{"formula": "MgZn3Se4", "sg": "Amm2, no. 38", "xc": "GGA-PBEsol", "orientationally averaged electronic relative permittivity ε_r,∞": 6.280, "static refractive index n(0) averaged over directions": 2.506}
{"formula": "CaAgGaTe3", "sg": "Cm", "xc": "HLE16", "remark": "doubtful", "orientationally averaged electronic relative permittivity ε_r,∞": 5.834, "static refractive index n(0) averaged over directions": 2.415}
{"formula": "Rb3ScAl2Sb3H3", "sg": "R3, no. 146", "xc": "GGA-PBEsol", "orientationally averaged electronic relative permittivity ε_r,∞": 6.954, "static refractive index n(0) averaged over directions": 2.637}
{"formula": "Li2BiSbSe4", "sg": "P2/m, no. 10", "case": "constrained to the Li2BiSbS4 lattice", "xc": "r2SCAN+D3(BJ)", "remark": "doubtful", "orientationally averaged electronic relative permittivity ε_r,∞": 12.99, "static refractive index n(0) averaged over directions": 3.604}